When Sc3TaMn8 in P1 is calculated with r2SCAN, the mean Sc Bader volume is 11.5 Å^3, the mean Ta Bader volume is 20.0 Å^3 and the mean Mn Bader volume is 17.0 Å^3.
We ran r2SCAN on RbKZrF6 in P-31c and found that its mean Rb Bader volume is 27.8 Å^3, its mean K Bader volume is 20.1 Å^3, its mean Zr Bader volume is 9.8 Å^3 and its mean F Bader volume is 18.7 Å^3.
We ran r2SCAN+rVV10 on C19H14F3OP in P-1 and found that its mean C Bader volume is 11.2 Å^3, its mean H Bader volume is 6.3 Å^3, its mean P Bader volume is 5.0 Å^3, its mean O Bader volume is 18.6 Å^3 and its mean F Bader volume is 14.6 Å^3.
We ran r2SCAN+U on Fe2Ti3Nb(PO4)6 in P1 and found that its mean Fe Bader volume is 11.6 Å^3, its mean Ti Bader volume is 7.6 Å^3, its mean Nb Bader volume is 10.0 Å^3, its mean P Bader volume is 2.8 Å^3 and its mean O Bader volume is 15.5 Å^3.
When Mn2Ni3Rh3 in Pmmm is calculated with r2SCAN, the mean Mn Bader volume is 10.0 Å^3, the mean Ni Bader volume is 11.4 Å^3 and the mean Rh Bader volume is 15.4 Å^3.
When Sc5Pd4Ag in P4/mmm is calculated with r2SCAN, the mean Sc Bader volume is 11.1 Å^3, the mean Pd Bader volume is 25.2 Å^3 and the mean Ag Bader volume is 26.2 Å^3.
We ran r2SCAN+U+rVV10 on Cs2CaMnCl6 in Fm-3m and found that its mean Cs Bader volume is 36.7 Å^3, its mean Ca Bader volume is 12.7 Å^3, its mean Mn Bader volume is 11.1 Å^3 and its mean Cl Bader volume is 31.3 Å^3.
When CaScO(AsO4) in C2/c is calculated with r2SCAN, the mean Ca Bader volume is 12.5 Å^3, the mean Sc Bader volume is 8.4 Å^3, the mean As Bader volume is 7.6 Å^3 and the mean O Bader volume is 15.1 Å^3.
We ran r2SCAN on KNaCdO2 in C2/c and found that its mean K Bader volume is 20.6 Å^3, its mean Na Bader volume is 8.8 Å^3, its mean Cd Bader volume is 18.6 Å^3 and its mean O Bader volume is 18.9 Å^3.
We ran r2SCAN on YRh4Ge6 in I-42m and found that its mean Y Bader volume is 15.4 Å^3, its mean Rh Bader volume is 18.1 Å^3 and its mean Ge Bader volume is 17.4 Å^3.
When magnesium telluride in P6_3/mmc is calculated with r2SCAN+rVV10, the mean Mg Bader volume is 6.7 Å^3 and the mean Te Bader volume is 45.3 Å^3.
When Y5Ir2Te2 in Cmce is calculated with r2SCAN+rVV10, the mean Y Bader volume is 16.4 Å^3, the mean Ir Bader volume is 33.5 Å^3 and the mean Te Bader volume is 41.6 Å^3.
We ran r2SCAN+rVV10 on C7H10AgN3O3 in P-1 and found that its mean Ag Bader volume is 20.1 Å^3, its mean C Bader volume is 9.4 Å^3, its mean O Bader volume is 14.8 Å^3, its mean N Bader volume is 10.0 Å^3 and its mean H Bader volume is 5.3 Å^3.
When Y2Ni2SiC in Immm is calculated with r2SCAN, the mean Y Bader volume is 15.8 Å^3, the mean Ni Bader volume is 16.5 Å^3, the mean Si Bader volume is 20.8 Å^3 and the mean C Bader volume is 14.1 Å^3.
When CsCuMnCl5 in C2/c is calculated with r2SCAN+U+rVV10, the mean Cs Bader volume is 35.1 Å^3, the mean Cu Bader volume is 14.1 Å^3, the mean Mn Bader volume is 11.5 Å^3 and the mean Cl Bader volume is 30.6 Å^3.
When Ir2VSi in P4/mmm is calculated with r2SCAN, the mean Ir Bader volume is 18.4 Å^3, the mean V Bader volume is 10.0 Å^3 and the mean Si Bader volume is 7.0 Å^3.